| formula | space group | theory | calculated band gap [eV] |
|---|---|---|---|
| V2PbO7 | P-31c | r2SCAN+U | 2.7 |
| Cu2CaGeS4 | I-42m | r2SCANh | 2.4 |